{"compound": "vacuum-separated ZrO2 (111) slab containing 5 cation layers and constructed from the monoclinic structure (space group P21/c)", "system": "F substituted for O at 2 F per O, 4 O replaced per 49 Å² on each face", "method": "r2SCAN+rVV10", "remark": "not checked against measurements", "mean bond length of F bound to 3 cations (inside the film) [Å]": 2.29, "mean Bader charge of F bound to 3 cations (inside the film) [e]": -0.80}
{"compound": "vacuum-separated Hf0.5Zr0.5O2 (-111) slab containing 3 cation layers and constructed from the monoclinic structure (space group P21/c)", "system": "44 Å² in-plane cell with alternate Hf and Zr layers, 4 O replaced by 4 × 2 F at each of the two surfaces", "method": "r2SCAN+rVV10", "remark": "not checked against measurements", "mean bond length of F bound to 3 cations (inside the film) [Å]": 2.31, "mean Bader charge of F bound to 3 cations (inside the film) [e]": -0.80}